bare RuAl(110) surface, Si atom (bonded to 3 H and N) of intact adsorbed SiH3(NEt2), areal coverage of 1.00 per square nanometer | r2SCAN ΔSCF on r2SCAN+rVV10 geometries (remark: not checked against measurements; at best metastable, as a reacted form is lower) | initial-state part of the Si 2p3/2 shift (relative to Si bonded to 3 H and N in gaseous SiH3(NEt2), after adding the adsorbate-free surface's work function): 1.02 eV
(2×2) phase of fcc-site O on Ir(111) at 1/4 ML coverage, Si atom (bonded to N and 3 C) of intact adsorbed SiMe3(NMe2), areal coverage of 0.98 per square nanometer | r2SCAN ΔSCF on r2SCAN+rVV10 geometries (remark: not checked against measurements; at best metastable, as a reacted form is lower) | initial-state part of the Si 2p3/2 shift (relative to Si bonded to N and 3 C in gaseous SiMe3(NMe2), after adding the adsorbate-free surface's work function): 1.78 eV
bare β-Si3N4(0001), Si atom (bonded to 4 Cl, and to N of the surface) of intact adsorbed SiCl4, coverage 0.67 per nm² | r2SCAN ΔSCF on r2SCAN+rVV10 geometries (remark: its lab check passed, but had no case like this; the surface is metastable, as it has a lower form; at best metastable, as a reacted form is lower) | Si 2p3/2 CLS in the initial-state approximation, relative to the substrate peak: 3.58 eV
bare Rh(111), Si atom (bonded to N and 3 C) of intact adsorbed SiMe3(NMe2), coverage 1.01 per nm² | r2SCAN ΔSCF on r2SCAN+rVV10 geometries (remark: not checked against measurements) | initial-state part of the Si 2p3/2 shift (relative to Si bonded to N and 3 C in gaseous SiMe3(NMe2), after adding the adsorbate-free surface's work function): 2.08 eV
bare Cu(111), Si atom (bonded to 3 C and Cl) of intact adsorbed SiMe3Cl, coverage 1.14 per nm² | r2SCAN ΔSCF on r2SCAN+rVV10 geometries (remark: not checked against measurements) | initial-state part of the Si 2p3/2 shift (relative to Si bonded to 3 C and Cl in gaseous SiMe3Cl, after adding the adsorbate-free surface's work function): 1.09 eV
pristine NiSi(010) in the Pnma setting with b as the smallest lattice parameter, Si atom (bonded to 3 C and Cl) of intact adsorbed SiMe3Cl, areal coverage of 0.89 per square nanometer | r2SCAN ΔSCF on r2SCAN+rVV10 geometries (remark: not checked against measurements; the thin slab distorts; the surface is metastable, as it has a lower form; at best metastable, as a reacted form is lower) | initial-state part of the Si 2p3/2 shift (relative to Si bonded to 3 C and Cl in gaseous SiMe3Cl, after adding the adsorbate-free surface's work function): 1.07 eV
bare TiN(100), Si atom (bonded to N and 3 C) of intact adsorbed SiMe3(NMe2), coverage 0.86 per nm² | r2SCAN ΔSCF on r2SCAN+rVV10 geometries (remark: not checked against measurements) | initial-state part of the Si 2p3/2 shift (relative to Si bonded to N and 3 C in gaseous SiMe3(NMe2), after adding the adsorbate-free surface's work function): 1.11 eV
Ru(0001)-(2×2) with 0.25 ML of O in hcp sites, Si atom (bonded to F and 3 C) of intact adsorbed SiMe3F, areal coverage of 0.99 per square nanometer | r2SCAN ΔSCF on r2SCAN+rVV10 geometries (remark: not checked against measurements) | initial-state part of the Si 2p3/2 shift (relative to Si bonded to F and 3 C in gaseous SiMe3F, after adding the adsorbate-free surface's work function): 1.27 eV
(2×1)-reconstructed Si(100) surface with each dimer atom capped by one Cl, surface Si atom (bonded to Cl and 3 Si; 1.9 Å below the adsorbate-free surface's top heavy atom) beside reacted Zr(NMe2)4 (split into C6H18ClN3Zr (with Cl from the slab, with no bond to the surface) and C2H6N (on Si)), areal coverage of 0.85 per square nanometer | r2SCAN ΔSCF on r2SCAN+rVV10 geometries (remark: its lab check passed, but had no case like this; other products may be lower) | Si 2p3/2 CLS in the initial-state approximation, relative to the substrate peak: 0.74 eV